Simulation summary

SiH2I2* → SiH2I* + I* on O-precovered, Si-terminated tetragonal WSi2(112) (12.9 O/nm²) (simulation cell of 1.24 nm² in the surface plane) was studied in harmonic transition-state theory on optB88-vdW//rev-vdW-DF2 (remark: the same calculation in rev-vdW-DF2 missed its lab check on clean surfaces' barriers; the surface itself rearranges; may include a further rebuilding of the surface; only an estimate, as no saddle converged), where its 300 °C reverse rate constant per site at unit coverages, log10(k/s⁻¹) equals -1.9 and its log₁₀ of the reaction probability per gas-surface collision at 300 °C, without blocking by the layer equals -9.0.
Substitutional Sb on the Ga site (SbGa) in zinc blende gallium phosphide (F-43m) (total magnetization (μB): 1 for q = +1, 0 for q = 0) was studied in HSE06 (remark: such values missed their lab check), where its 0 K emission peak width (FWHM) for capture of a CBM electron by the +1 charge state equals 0.11 eV and its emission linewidth at 0 K for hole capture by the 0 charge state equals 0.16 eV.
Within HSE06 on r²SCAN geometries, a Ga atom (bonded to 4 O; 3.76 Å from the defect) at interstitial H (charge +1; as a hydroxyl; nearest metals Ga at 2.3 Å, Ga at 2.4 Å, Ga at 2.6 Å, Zn at 2.6 Å and Zn at 3.0 Å) in amorphous Ga-Zn-O with Ga:Zn = 2:1 (remark: such values missed their lab check; a learned potential made the glass) is found to have a ⁷¹Ga C_Q of 18.1 MHz.
The band of the C-H stretch of CH3 bonded to Ru and Si (the higher in wavenumber of 2 such; 2 modes per cell) at the reacting site before the step SiMe3* → SiMe2* + Me* (earlier: SiMe3(NMe2) dissociates at its bond to NMe2) on bare Ru(0001) surface (lateral cell size 1.0 nm²) was studied in PBEsol (remark: such values missed their lab check in r2SCAN+rVV10), where its intensity-weighted band centre (harmonic) equals 2958 1/cm.
HCl on Al-terminated Ni2Al3(10-11) was studied in rev-vdW-DF2 (remark: some starts fell apart, so it may be short-lived), where its ΔE_ZPE upon adsorption equals 0.01 eV, its Bader charge on the adsorbate (net) equals -0.13 e, its Δφ on adsorption at 1.21 nm² per adsorbate equals 0.04 eV and its highest harmonic vibrational frequency of the adsorbate equals 2227 1/cm.
A Cl atom (bonded to Hf; one of 2 alike) of intact adsorbed HfCl4 on bare (10-10) β-Si3N4 (surface coverage 0.76 nm⁻²) was studied in r²SCAN ΔSCF on r²SCAN+rVV10 geometries (remark: not checked against measurements; partly dissociated, with a bond stretched by over 18%; at best metastable, as a reacted form is lower), where its Cl 2p3/2 binding energy shift relative to Cl bonded to Hf in gas-phase HfCl4 equals -1.04 eV, its initial-state term of ΔE_B(Cl 2p3/2) relative to Cl attached to Hf in HfCl4 gas equals 0.29 eV and its Cl 2p3/2 BE shift due to final-state effects, referenced to Cl bound to Hf in HfCl4 vapor equals -1.33 eV.
Within ωB97M-V/C-PCM//B3LYP-D4, Si–N bond rupture upon H3PO4 attack on the silicon nitride model compound Si(NH2)3-NH2 in aqueous media (4 additional explicit water molecules, 1 M etchant, associative mechanism) (remark: this method missed its lab check) is found to have a relative Gibbs energy of the pre-reactive complex (25 °C, separated reactants as zero) of -1.6 kJ/mol, a ΔG‡(TS1) vs. separated reactants (Si–O formation, 25 °C) of 26.8 kJ/mol, a ΔG(INT1, adduct) at 25 °C relative to separated reactants of -3.7 kJ/mol, a ΔG‡ of TS2 (3 H transfers) measured from the separated reactants at 25 °C of -1.2 kJ/mol, a Gibbs free energy of the second intermediate (adduct) relative to the separated reactants at 25 °C of -63.7 kJ/mol and a Gibbs free energy of the third intermediate (adduct) relative to the separated reactants at 25 °C of -46.1 kJ/mol.
Within PBEsol on HSE06 geometries, the Lu–Ti complex (LuHf–TiHf) in monoclinic hafnium oxide (P21/c) (charge 0, spin 1/2, about C1 symmetry, nucleus: O with 3 Hf at 2.04 to 2.15 Å, 2.74 Å from the atom with the most spin) is found to have a ¹⁷O isotropic hyperfine coupling constant of -5.00 MHz, a uniaxial hyperfine constant b of the oxygen-17 nucleus (A∥ = a + 2b) of -9.36 MHz, a ¹⁷O NQCC of 0.91 MHz and an integrated spin magnetization in the atom's Voronoi volume of 0.059 electrons.
Within transition-state theory on HSE06-D3(BJ)//r²SCAN+rVV10, the reaction NH3 → NH2* + H* (dissociative adsorption) on fully dehydroxylated α-quartz SiO2(0001) surface terminated by siloxane bridges (periodic cell with a 1.44 nm² cross section) (remark: r2SCAN+rVV10 missed its lab check on barriers; another bond may react more easily; may be largely strain; the saddle may be that of another motion) is found to have a log_10 r for barrier crossing from the gas phase (r in s⁻¹ per unoccupied site, p = 1 Torr, T = 100 °C) of -26.9, a log_10 r for barrier crossing from the gas phase (r in s⁻¹ per unoccupied site, p = 1 Torr, T = 200 °C) of -20.8, a log_10 r for barrier crossing from the gas phase (r in s⁻¹ per unoccupied site, p = 1 Torr, T = 300 °C) of -16.8 and a log_10 r for barrier crossing from the gas phase (r in s⁻¹ per unoccupied site, p = 1 Torr, T = 400 °C) of -13.9.
Fe in an interstitial position (Fe(i)) in zinc blende gallium arsenide (charge +2, spin 2, about C3v symmetry, nucleus: As with 4 Ga at 2.51 to 2.52 Å and 1 Fe at 2.61 Å, 2.61 Å from the atom with the most spin) was studied in DD-PBE0 on HSE06 geometries (remark: rough, as it's sensitive to the k-mesh), where its eQV_zz/h at the ⁷⁵As nucleus equals -5.08 MHz.
An In atom (bonded to 6 O; 3.33 Å from the defect) at an O vacancy holding one H (charge +1; as H on metal; the missing O was bonded to 2 In and 2 Zn; nearest metals Zn at 1.9 Å, In at 2.1 Å, In at 2.2 Å, Zn at 2.3 Å and Zn at 3.0 Å) in amorphous In-Zn-O with In:Zn = 1:1 was studied in LAK on r²SCAN geometries (remark: such values missed their lab check, which had only other elements; a learned potential made the glass), where its ¹¹⁵In quadrupole coupling C_Q (eQV_zz/h) equals 240 MHz.
Within optB86b-vdW on r²SCAN geometries, Cd diffusion by exchange with a vacancy in ditungsten carbide (P-31m) (replacing tungsten, with a tungsten-site vacancy as its partner) (remark: the same calculation in r2SCAN missed its lab check) is found to have an activation energy of diffusion at a fixed vacancy concentration of 2.87 eV.
Mo on Sn's site in rutile SnO2 (P42/mnm) (charge 0, spin 1, about C2h symmetry, nucleus: O with 1 Mo at 2.01 Å and 2 Sn at 2.09 Å, 2.01 Å from the atom with the most spin, mean of 2 alike) was studied in r²SCAN on HSE06 geometries, where its ¹⁷O NQCC equals 4.01 MHz and its integrated spin magnetization in the atom's Voronoi volume equals 0.017 electrons.
The reaction SiH3Cl(g) → SiH2Cl* + H* (dissociative adsorption) at neighbouring atoms of two dimers in one row (bare Si and bare Si) on Si(001)-(2×1):H surface, apart from the reacting sites (2.36 nm² slab cell) was studied in transition-state theory on rev-vdW-DF2//r²SCAN+rVV10 (remark: r2SCAN+rVV10 missed its lab check on barriers; a barrierless path may exist), where its lg(r/s⁻¹) per free surface site, gas → TS, 1 Torr, 1000 °C equals 4.5.
Within r²SCAN-D4/SMD//B3LYP-D4, low-k OSG hydrolysis in water with H3PO4 assisting (cluster Si(CH3)2(OH)-OH, Si-O bond broken) (direct reaction in 1 M etchant without forming an adduct, 3 extra explicit solvent waters) (remark: this method missed its lab check; the change with temperature is unreliable) is found to have a log10 of the reaction rate per bond in 1/s from the Eyring equation at 80 °C with 1 M etchant of -1.0 and a log10 of the reaction rate per bond in 1/s from the Eyring equation at 160 °C with 1 M etchant of -0.1.
The F–N complex (FO–NO) in zircon-type ZrSiO4 (most favourable atomic arrangement for each defect charge) was studied in DD-r²SCAN (remark: not checked against measurements), where its Ω_rel at q = 0 equals 3.1 Å^3, its rate of change of formation energy with (001) in-plane biaxial tensile strain at charge 0 equals -52 meV/%, its minimum ∂E_form/∂ε over orientations, uniaxial tension along [100] with lateral relaxation, charge state 0 equals -50 meV/% and its strain sensitivity of the defect formation energy under [100] uniaxial tensile stress, signed maximum over orientations (q = 0) equals 0 meV/%.